First-principles data

At the PET-OMAD-S (machine-learned potential) level, W2VSi3 (tungsten vanadium silicide) in Cm, No. 8 shows a lowest optical phonon frequency at Γ (imaginary shown as negative) of 122.7 1/cm.
At the SevenNet-l3i5 (machine-learned potential) level, CrCoBr4 (chromium cobalt bromide) in Cmmm, No. 65 shows a lowest optical phonon frequency at Γ (imaginary shown as negative) of 21.80 1/cm.
At the PW91 level, MnFePt2 intermetallic in Pmmm, No. 47 shows a magnetic moment of 0.00 Bohr magnetons per atom.
According to r2SCAN, Zn4SSeTe2 in P-42m, No. 111 has a crystallographic density D_x of 5.282 g/cm^3, a nearest-neighbor distance averaged over all atoms of 2.460 angstrom, a cell parameter a of 5.832 angstrom, a unit cell dimension c of 5.801 angstrom and an average of the 4 shortest interatomic distances from the Zn site of 2.524 angstrom.
According to PBE+D3(BJ), Mo2SSeTe2 in P3m1, No. 156 (biaxially strained by +1.5% in the (0001) plane, cell otherwise fixed) has a nearest-neighbor distance averaged over all atoms of 2.593 angstrom, a shortest Se nearest-neighbour distance of 2.563 angstrom and a longest Se bond length in the first coordination shell of 2.563 angstrom.
At the PBE+U level, Mn2BiGaO5 in P63/mmc shows a heat of formation of -1.93 eV atom⁻¹.
According to PBEsol, GdRu4Ga8 intermetallic in I4/mmm, No. 139 ((001)-plane biaxial strain: +1.5%) has a cell parameter a of 8.672 angstrom, a unit cell dimension c of 5.439 angstrom, a crystallographic density D_x of 9.088 g/cm^3, a nearest-neighbor distance averaged over all atoms of 2.635 angstrom, a shortest Ru nearest-neighbour distance of 2.569 angstrom and a longest Ru bond length in the first coordination shell of 2.719 angstrom.
According to PBE+U, FeNi3Zn3O8 (iron nickel zinc oxide) in R-3m, No. 166 has a heat of formation of -1.40 eV atom⁻¹.